[RPBE ΔSCF on r2SCAN+rVV10 geometries] clean Ru(0001), surface Ru atom (bonded to 9 Ru, and to Al of the adsorbate; level with the adsorbate-free surface's top heavy atom; one of 3 alike) beside reacted AlMe3 (split into CH3Al (on Ru) and 2 × CH3 (on Ru)), coverage 0.99 per nm² (remark: its lab check passed, but had no case like this; other products may be lower): binding energy of the Ru 3d5/2 photoemission line (zero at the Fermi level, calibrated using one measured line) = 279.61 eV, Ru 3d5/2 binding energy shift relative to the substrate peak = -0.39 eV